Computed values

compound & space group & system & method & remark & result & experimental value \\
\hline
Sr2Pd & I4/mcm & (101) surface, 5.1 Å film & HSE12s & - & density of states within about 0.2 eV of the Fermi level 0.557 states/eV per atom & - \\
Ga7AlN5As3 & P1 & C substituting for N (site 3 of 5), 1 in 10 & DFT (r2SCAN) & - & density of states within about 0.4 eV of the Fermi level 0.067 states/eV per atom & - \\
Ag$_{3}$Rb$_{2}$FrAs$_{2}$ & R-3m & $\mathrm{Si_{As}}$ center, 1 out of 8 & RS-DDH & doubtful: the k-mesh, or the interpolation on it, may be too coarse & calculated widest gap near the Fermi level 0.722 eV; calculated gap between filled and empty levels 0.722 eV & - \\
Zn3GaO4 & I-42m & neutral Ga vacancy, 32-atom cell & r2SCAN+D4 & - & density of states within about 0.4 eV of the Fermi level 0.047 states/eV per atom & - \\
AgPd$_{14}$Hf & P4/mmm & $\mathrm{V_{Pd}}^{0}$ center (site 2 of 5), relative to the pure elements, supercell of 32 atoms & DFT (PBEsol) & - & formation energy 1.25 eV & - \\
chalcopyrite zinc silicon arsenide & I-42d & - & evGW0@PBEsol & - & calculated widest gap near the Fermi level 1.305 eV; calculated gap between filled and empty levels 1.305 eV & band gap 1.75 eV \\
Zn$_{2}$Pt$_{7}$Ca$_{3}$ & C2/m & $\mathrm{Ag_{Zn}}$ center, 1 out of 6 & MACE-MPA-0 (machine-learned potential) & - & substitution energy 1.20 eV & - \\
Al$_{5}$P$_{3}$Sb$_{2}$ & Imm2 & - & DFT (PBEsol) & - & calculated band gap 0.20 eV & - \\
PtCo$_{5}$Fe$_{2}$ & R3m & $\mathrm{Al_{Co}}$ center (next to 6 Co and 6 Fe), 5% Al-doped & DFT (PBEsol) & - & density of states within about 0.4 eV of the Fermi level 1.178 states/eV per atom; spin polarisation near the Fermi level -48.66 %; net spin moment of the cell 50.99 μB; largest spin moment on one atom 2.391 μB & - \\
Cr$_{16}$Si$_{2}$Al$_{9}$ & Fmm2 & large pair separation & DFT (r2SCAN) & - & shortest distance between the two Si atoms 4.207 Å & - \\
Zr$_{2}$Hf$_{2}$C$_{2}$SO & P2/m & - & SCAN & - & density of states within about 0.4 eV of the Fermi level 0.261 states/eV per atom & - \\
Y3ZnGa2 & P-3m1 & - & hybrid DFT (HSE06) & - & density of states within about 0.4 eV of the Fermi level 0.413 states/eV per atom & - \\
selenium monosulfide & P2$_{1}$2$_{1}$2$_{1}$ & $\mathrm{P_{S}}$ center (site 2 of 2), 1 out of 16 & TM & doubtful: it includes the strain energy of another functional's geometry & substitution energy 0.75 eV & - \\
SnSiAs$_{2}$S$_{2}$ & P1 & - & DFT (r2SCAN) & doubtful: it includes the strain energy of another functional's geometry & energy of mixing from SiAsS and SnAsS in the P-1 structure 5.098 meV/atom & - \\
WBa$_{2}$O$_{3}$F$_{4}$ & Cc & $\mathrm{As_{O}}$ center (site 3 of 3), 1 out of 12 & RS-DDH & - & calculated widest gap near the Fermi level 3.549 eV; calculated gap between filled and empty levels 3.549 eV; net spin moment of the cell 1 μB; largest spin moment on one atom 0.399 μB & - \\
W$_{3}$Ti$_{2}$Hf$_{3}$C$_{4}$ & P3m1 & $\mathrm{V_{Hf}}^{0}$ center (site 2 of 3), relative to the pure elements, supercell of 48 atoms & PET-OMat-S (machine-learned potential) & - & formation energy 4.24 eV & - \\